Computed values

1. trigonal cobalt monoselenide (space group P-3m1), point defect Sb_Co, 1 in every 18 substituted: DFT-r2SCAN (remark: doubtful) net spin moment of the cell 21.79 μB
2. trigonal Mg3La3TlGa2 (space group P3), point defect La_Mg^0, 27 atoms/cell: PBEsol0 (remark: doubtful) net spin moment of the cell 1 μB
3. MgZnO2 (space group P-4m2), Ag substituting for Mg, 1 in 8: optB88-vdW net spin moment of the cell 1 μB, largest spin moment on one atom 0.323 μB
4. monoclinic silicon(IV) selenide (space group P2_1/c), point defect Cl_Se (site 1 of 4), dopant: Cl, 6.25%: r²SCAN+D3(BJ) net spin moment of the cell 1 μB, largest spin moment on one atom 0.255 μB